## LaTi2Co2 (Fmmm)
r2SCAN meta-GGA results
calculated VBM–CBM gap: 0.00 eV

## Rb2NaKH4 (Cmmm)
BEEF-vdW results
Voigt–Reuss–Hill shear modulus: 7.42 GPa
VRH Young's modulus: 18.39 GPa
Poisson's ratio (Hill): 0.240
aggregate compressional wave velocity VP: 3.266 km s⁻¹
vt (polycrystal): 1.911 km s⁻¹

## NbAu (Cmme)
PET-MAD-S 1.6 (machine-learned potential) results
remark: without LO-TO splitting
highest optical phonon frequency at Γ: 209 cm⁻¹

## LaLu3N2Se2F2 (Cm, No. 8)
PET-MAD-S 1.6 (machine-learned potential) results
vt (polycrystal): 2.118 km s⁻¹
Debye temperature from elastic constants: 264.1 K

## Ti2NbMo3 (Pm)
SOGGA results
volume per atom: 15.6 A^3/atom

## ZrNbAs (I4/mmm, No. 139), lattice parameters set to ZrNbSb values
DFT (PBEsol) results
calculated VBM–CBM gap: 0.00 eV

## InGa2SbAs2 (Imm2)
HSE06 hybrid DFT results
calculated smallest valence-to-conduction band gap at the same k-point: 0.357 eV
reciprocal of the direction-averaged inverse hole effective mass: 0.066 m_0

## Nb5Ni (Cmmm, No. 65), +1% isotropic strain within the (001) plane
DFT (PBEsol) results
remark: without LO-TO splitting
highest optical phonon frequency at Γ: 252 cm⁻¹

## NiAl4Ga (P4/mmm, No. 123), lattice parameters set to NiAl4Si values
HSE06 hybrid DFT results
calculated VBM–CBM gap: 0.00 eV

## BaAgAsO4 (Cmcm, No. 63)
vdW-DF-cx results
formation energy from the elements: -1.67 eV/atom

## Ba2IrPdO6 (Fm-3m, No. 225)
DFT (PBEsol) results
remark: not the ground state; doubtful
Voigt–Reuss–Hill shear modulus: 44.88 GPa
VRH Young's modulus: 121.4 GPa
elastic constant C11: 179.1 GPa
elastic constant C12: 116.4 GPa
elastic constant C44: 57.11 GPa
Poisson's ratio (Hill): 0.353

## Al3BP4 (Pmm2, No. 25)
DFT (PBEsol) results
lowest optical phonon frequency at Γ (imaginary shown as negative): 114.1 cm⁻¹
direction-averaged lattice contribution to the thermal conductivity at 300 K: 44.84 W/mK
average lattice thermal conductivity of the isotopically pure crystal at 300 K: 45.01 W/mK